Calculated properties

[transition-state theory on optB88-vdW//r2SCAN+rVV10 (no better than guessing on published processes)] bare Mo(110) versus amorphous Si3N4 with 4.3 NH2 and 4.3 NH per nm², initial uptake of Mo(CO)6 after the inhibitor trimethoxy(phenyl)silane (100 Pa; a layer with a one-molecule gap in each cell wherever it stays), precursor at 10 Pa (remark: r2SCAN+rVV10 missed its lab check on sticking probabilities; first steps on ideal surfaces, not a film's selectivity; one patch of a glass that a learned potential made; the slab has a lower form; this approach missed its lab check on selectivity; uptake on Mo(110) may be too high): log10 of the relative uptake rate on Mo(110) versus Si3N4 at 150 °C = 10.4, log10 of the relative uptake rate on Mo(110) versus Si3N4 at 250 °C = 9.2, log10 of the relative uptake rate on Mo(110) versus Si3N4 at 350 °C = 8.4